Simulation summary

PBEsol run on CuIn3La (#42) finished: Debye characteristic temperature from elastic data = 231.3 K
PBEsol run on In2O5Sr2 (#12) finished: Debye characteristic temperature from elastic data = 386.1 K
PBEsol run on TaNb2W2Mo (Cmmm) finished: Debye characteristic temperature from elastic data = 327.6 K
MACE-MPA-0 (machine-learned potential) run on Ca3Bi3As2PSe3 (Cm) finished: Debye characteristic temperature from elastic data = 243.4 K